cleavage of Al(CH$_3$)$_2$ClI* into Al(CH$_3$)$_2$Cl* and I* on Al/Cu-terminated η2-CuAl(001) (setting with b shortest and a longest) by rev-vdW-DF2 => length of the breaking Al-I bond in the transition state 3.01 Å, absolute value of the transition-state imaginary frequency, frozen slab 51 cm⁻¹, total net Bader charge of the adsorbed species in the TS geometry -0.93 e, change in forward activation energy on including zero-point energy -0.01 eV
the reaction AlI3* → AlI2* + I* on Al-terminated γ-TiAl(110) precovered with 4.4 N(CH3)2 per nm², 1.37 nm² cell by rev-vdW-DF2 (remark: the saddle has no imaginary mode on a rigid slab; the layer rearranges into a higher form than its reference, and a lower one may exist) => length of the breaking Al-I bond in the transition state 2.98 Å, total net Bader charge of the adsorbed species in the TS geometry -0.19 e, change in forward activation energy on including zero-point energy -0.01 eV